First-principles data

GGA-PBEsol run on tetragonal In2CO (I-42d, tetragonal) finished: electronic density of states near the Fermi level (within about 0.2 eV) = 0.130 states/eV per atom